Calculated properties

* diamond cubic Si [Fd-3m], Au on Si's site next to N on Si's site, charge +1, spin 1/2, about C1 symmetry, nucleus: Si with 3 Si at 2.32 to 2.37 Å and 1 Au at 2.42 Å, 4.07 Å from the atom with the most spin: r2SCAN on HSE06 geometries net spin on the atom (in its Voronoi cell) 0.160 electrons
* 4H-SiC [P63mc], interstitial W, 4H polytype, charge +1, spin 1/2, about C3v symmetry, nucleus: Si with 4 C at 1.83 to 1.88 Å, 3.99 Å from the atom with the most spin, mean of 3 alike: hybrid DFT (HSE06) net spin on the atom (in its Voronoi cell) 0.007 electrons, net p spin on the atom (in its PAW sphere) -0.001 electrons, net d spin on the atom (in its PAW sphere) 0.003 electrons
* β-Si3N4, Pt incorporated on the Si sublattice (Pt_Si), charge -3, spin 1/2, about C1 symmetry, nucleus: Si with 4 N at 1.66 to 1.77 Å, 3.26 Å from the atom with the most spin: hybrid DFT (HSE06) net spin on the atom (in its Voronoi cell) 0.007 electrons, net s spin on the atom (in its PAW sphere) -0.001 electrons, net p spin on the atom (in its PAW sphere) 0.001 electrons, net d spin on the atom (in its PAW sphere) 0.004 electrons
* monoclinic HfO2, vacancy–vacancy complex (V_O–V_O), charge -3, spin 1/2, on the O site with 4 Hf at a mean 2.20 Å and the O site with 4 Hf at a mean 2.20 Å, about Ci symmetry, nucleus: Hf with 6 O at 2.07 to 2.28 Å, with the most spin, mean of 2 alike: DD-PBE0 on HSE06 geometries net spin on the atom (in its Voronoi cell) 0.145 electrons
* alpha-quartz SiO2, Sn–B complex (Sn_Si–B_Si), charge 0, spin 1/2, about C1 symmetry, nucleus: Si with 4 O at 1.61 to 1.63 Å, 3.86 Å from the atom with the most spin: DD-PBE0 on HSE06 geometries net spin on the atom (in its Voronoi cell) -0.001 electrons